Computed values

## half-Heusler ScPdSb
the RPA on a second structure type (on r²SCAN's orbitals) results
random phase approximation (RPA) energy difference, PbFCl prototype minus this structure: 123 meV atom⁻¹
magnitude of the RPA energy difference from the PbFCl-type phase: 123 meV atom⁻¹

## half-Heusler TiRhSb (#216)
the RPA on a second structure type (on r²SCAN's orbitals) results
random phase approximation (RPA) energy difference, PbFCl prototype minus this structure: 196 meV atom⁻¹
magnitude of the RPA energy difference from the PbFCl-type phase: 196 meV atom⁻¹

## cubic MgPtBi (#216)
the RPA on a second structure type (on r²SCAN's orbitals) results
random phase approximation (RPA) energy difference, PbFCl prototype minus this structure: 92 meV atom⁻¹

## cubic AcOF (#216)
the RPA on a second structure type (on r²SCAN's orbitals) results
random phase approximation (RPA) energy difference, PbFCl prototype minus this structure: 51 meV atom⁻¹
magnitude of the RPA energy difference from the PbFCl-type phase: 51 meV atom⁻¹